tetragonal AgCuAl2Te4(102) surface (I-4), AgCuAl2Te3 termination above Te, from the bulk band edges by DFT-HSE06 -> valence band maximum below the vacuum level 5.55 eV